With r2SCAN+SOC, we obtain for SnGe4CSi14 (space group P1) (remark: doubtful: it includes the strain energy of another functional's geometry) an alloy formation enthalpy from the P1 parent compounds Ge2CSi7 and SnGe2Si7 of 6.217 meV/atom.